C3 Ta2 Ti1 V1 (R3m), neutral vanadium on the tantalum site (site 2 of 2), 28-atom cell, from the pure elements | r²SCAN+D3(BJ)-ATM+SOC (remark: doubtful: it includes the strain energy of another functional's geometry) | ΔE_f: 0.5 eV
Ga5 O8 Zn1 (I-4m2), V(O) (q = 0) (next to 3 Ga and 1 Zn), 28-atom cell, from the pure elements | hybrid DFT (HSE06) (remark: doubtful: it includes the strain energy of another functional's geometry) | ΔE_f: 5.1 eV
Ga1 Ni14 V1 (P4/mmm), Va(Ni) (q = 0) (site 5 of 5), 32-atom cell, from the pure elements | DFT (PBEsol) | ΔE_f: 1.7 eV
HfCoAl2 (P4/mmm), neutral Co interstitial, 32-atom cell, from the pure elements | DFT (r2SCAN) | ΔE_f: 2.7 eV
Al2 Ga5 In1 Sb8 (P1), V(Al) (q = 0) (site 1 of 2), 32-atom cell, from the pure elements | r²SCAN+D3(BJ)-ATM (remark: doubtful: it includes the strain energy of another functional's geometry) | ΔE_f: 2.3 eV
Bi1 In2 Mg1 (P4/mmm), C(i) (q = 0), 32-atom cell, from the pure elements | DFT (PBEsol) (remark: doubtful) | ΔE_f: 3.5 eV
Al3 As4 Ga1 (P3m1), Ga(As) (q = 0) (site 4 of 4), 32-atom cell, from the pure elements | hybrid DFT (HSE06) (remark: doubtful: it includes the strain energy of another functional's geometry) | ΔE_f: 3.4 eV
Li2BaSiTe4 (I-42m), neutral Li-on-Si antisite, 32-atom cell, from the pure elements | SevenNet-l3i5+D3(BJ) (machine-learned potential) | ΔE_f: 0.3 eV
C2 N2 Ta1 Zr3 (R-3m), V(N) (q = 0), 32-atom cell, from the pure elements | hybrid DFT (HSE06) (remark: doubtful: it includes the strain energy of another functional's geometry) | ΔE_f: 3.1 eV
BaSn2Te3 (Pmc21), neutral Ba vacancy, 24-atom cell, from the pure elements | DFT (r2SCAN) | ΔE_f: 4.7 eV
Cd2SSe (Pmmn), neutral S-on-Se antisite, 32-atom cell, from the pure elements | DFT-LDA (remark: doubtful: it includes the strain energy of another functional's geometry) | ΔE_f: -0.2 eV
La1 P2 S7 Tl2 (C2/m), V(P) (q = 0) (next to 4 S), 24-atom cell, from the pure elements | DFT (r2SCAN) | ΔE_f: 3.6 eV